r²SCAN+rVV10 run on Sn(SH)I (space group C2/m) finished: mean electron effective mass = 0.39 electron masses
r2SCAN run on La2Ru3PtGe4 (lanthanum ruthenium platinum germanide) (space group P-4m2) finished: formation energy = -0.80 eV per atom
r2SCAN run on intermetallic Ba6PdPt2Ag (space group R3) finished: mean Bader basin volume (Ba) = 37.3 Å³, mean Bader basin volume (Pd) = 45.2 Å³, mean Bader basin volume (Pt) = 45.6 Å³, mean Bader basin volume (Ag) = 51.0 Å³
r2SCAN run on intermetallic TiPd3Zn2 (space group P4/mmm) finished: elastic constant (C11) = 249 GPa, elastic constant (C12) = 98.3 GPa, elastic constant (C13) = 144 GPa, elastic constant (C33) = 203 GPa, elastic constant (C44) = 88.0 GPa, elastic constant (C66) = 53.7 GPa